Simulation summary

Compound  Case  Method  Remark  Electron affinity [eV]
ordered Sn0.5Ge0.5S2  sheet, cell parameters taken from SnGeSe4  PBE  -  5.9
zirconium(IV) selenide  sheet  PBE+SOC  -  5.1
HfSn2S5Se  sheet, strained +1.5% along both in-plane axes  HSE06@PBE  doubtful  5.4
indium gallium selenide (In2GaSe3)  sheet, uniaxial strain of +0.5% parallel to the shortest primitive vector  HSE06@PBE  -  3.9
ordered In0.5Ga0.5S  sheet, strained -3% along both in-plane axes  r2SCAN  doubtful  4.2
GeSb2Se2Te2  sheet  PBEsol  doubtful  3.9
indium(II) telluride  sheet  r²SCAN+D4+SOC  -  3.7
hafnium tin sulfide (HfSnS4)  sheet  HSE06  -  6.0